Calculated properties

formula  symmetry  theory  remark  result
AlB2  #191  r2SCAN  -  attenuation length at a wavelength of 30.4 nm from time-dependent DFT 74.7 nm; attenuation length at a wavelength of 58.4 nm from time-dependent DFT 11.4 nm; TD-DFT reflectivity R at λ = 30.4 nm 0.76 %; TD-DFT reflectivity R at λ = 58.4 nm 31.8 %
Nb2Ni  #136  r2SCAN  -  shear modulus 89 GPa; elastic modulus 231 GPa
Ca2Mg(CO3)3  P31c  DD-r²SCANH  -  DD-r²SCANH Eg(min. direct) − Eg(fundamental) 0.50 eV
Sc3BN  R-3m  PBEsol  the magnetic order is undecided  highest magnetic moment on any atom 0.34 μB; Js 0.03 T; abs((N_↑ − N_↓)/(N_↑ + N_↓)) at EF 3 %; ferromagnetic stabilization energy relative to the lowest competing magnetic order 0.0 meV per magnetic atom
K3BaCoHf4O12  #156  r²SCAN+rVV10  -  mean atomic volume 13.9 A^3/atom
Be3CoSe4  #121  r2SCAN  -  shear modulus 46 GPa; elastic modulus 114 GPa
TaPtAl  #216  HSE06  -  calculated electronic band gap 1.20 eV
Cs2Bi2V2MoO12  #9  r2SCAN  -  net spin moment 0.00 μB/atom